compound; case; method; remark; quadrupole coupling C_Q of ¹¹⁵In [MHz]
a-InGaZnO (In:Ga:Zn = 4:1:1); "In atom (bonded to 6 O; 2.83 Å from the defect) at an O vacancy holding two H (charge +2; as one H on metal and a hydroxyl; the missing O was bonded to 2 In, 1 Ga and 1 Zn; nearest metals In at 1.6 Å, Ga at 2.4 Å, In at 2.5 Å, Zn at 2.8 Å and In at 3.7 Å)"; HSE06 on r²SCAN geometries; "such values missed their lab check, which had only other elements; a learned potential made the glass"; 188